First-principles data

1. hexagonal GaN, B<sub>Ga</sub>-Mn<sub>Ga</sub> pair, charge +1, C1 symmetry, local vibrational mode: the highest of 10: RPBE at r2SCAN's lattice (remark: may lie within the host's longitudinal optical band) wave number within the harmonic approximation 766 1/cm
2. amorphous In-Ga-Zn oxide (In:Ga:Zn = 3:2:1), O atom (neighbours In at 2.04 Å (which has 6 O), In at 2.07 Å (5 O), In at 2.12 Å (6 O); 2.58 Å from the defect) at an O vacancy (charge 0; the missing O was bonded to 3 In and 1 Ga; nearest metals Ga at 1.6 Å, In at 2.0 Å, In at 2.6 Å, In at 2.6 Å and In at 3.6 Å), 1 eV broadening, energy scale calibrated to ZnO's measured peak: r2SCAN with a full core hole (remark: not checked against measurements; a learned potential made the glass) O K-edge σ<sub>abs</sub> at peak 1 of 2 1.02 Mb, σ<sub>abs</sub> at O K-edge peak 2 of 2 0.88 Mb